First-principles data

Ca₃Ru₂O₇ in Cmc2₁, #36 by r2SCAN+rVV10 -> density 5.02 g/cm³, energy above competing phases 11 meV/atom, cohesive energy 5.64 eV/atom, states at Fermi level 0.30 per eV per atom
Ba₄Be₃SiO₆N₂ in Pmna, #53 by r2SCAN+rVV10 -> density 5.63 g/cm³, energy above competing phases 8 meV/atom, cohesive energy 5.85 eV/atom
TaRu₄Al₃ in Im-3m, #229 by r2SCAN -> density 9.95 g/cm³, energy above competing phases 27 meV/atom, cohesive energy 6.24 eV/atom, states at Fermi level 0.47 per eV per atom
brannerite-type ZnV₂O₆ by r2SCAN -> density 4.36 g/cm³, energy above competing phases 5 meV/atom, cohesive energy 5.43 eV/atom; vs experiment: ZnV2O6 (C2): density = 4350 kg/m³